formula; space group; system; method; result
(100)-oriented FeB-type TiSi surface; No. 62; 9.7 Å film; PBEsol; DOS within ~0.2 eV of E_F 0.560 states/eV per atom
B2CSe; -; 2D slab; revPBE; theoretical band-gap energy 1.3 eV